DFT results

When Sn on the In site (next to 11 Au and 1 In) in Au8In3 (space group C2/m) (1 in 9) is calculated with HSE06 hybrid DFT (remark: doubtful: it includes the strain energy of another functional's geometry), the substitution energy is 0.48 eV.
When Ge substituting for C (site 2 of 8) in WSi7C8 (space group Pm) (1 in 16) is calculated with MACE-MPA-0 (machine-learned potential), the substitution energy is 3.75 eV.